ordered SnS₁.₅Se₀.₅ (C2/m, monoclinic), freestanding sheet, 2-layer slab
functional: r²SCAN+D3(BJ)
electron affinity (EA): 5.21 eV

(110)-oriented rutile zinc fluoride surface, slab thickness = 13.3 Å
functional: HSE06@PBE
valence band maximum below the vacuum level: 10.25 eV